{"compound": "ordered Hf0.25Zr0.5Ti0.25S2", "space_group": "P-4m2", "method": "GGA-PBE", "V/N [Å³/atom]": 20.1}